DFT results

| Compound | System | Method | Remark | Result |
|---|---|---|---|---|
| a-InGaZnO (In:Ga:Zn = 2:3:1) | 24 In atoms, non-defective cell, melt-quench realization 6 | HSE06 on r2SCAN geometries | such values missed their lab check, which had only other elements; a learned potential made the glass | average absolute nuclear quadrupole coupling constant C_Q of ¹¹⁵In across all sites 232 MHz; mean absolute ¹¹⁵In quadrupolar coupling constant C_Q over the 10 sites coordinated by 5 O atoms 271 MHz; mean absolute ¹¹⁵In quadrupolar coupling constant C_Q over the 13 sites coordinated by 6 O atoms 203 MHz |
| a-In-Zn-O (cation ratio In:Zn = 2:1) | 48 In atoms, non-defective cell, melt-quench realization 8 | HSE06 on r2SCAN geometries | such values missed their lab check, which had only other elements; a learned potential made the glass | average absolute nuclear quadrupole coupling constant C_Q of ¹¹⁵In across all sites 207 MHz; mean absolute ¹¹⁵In quadrupolar coupling constant C_Q over the 3 sites coordinated by 4 O atoms 282 MHz; mean absolute ¹¹⁵In quadrupolar coupling constant C_Q over the 22 sites coordinated by 5 O atoms 223 MHz; mean absolute ¹¹⁵In quadrupolar coupling constant C_Q over the 23 sites coordinated by 6 O atoms 183 MHz |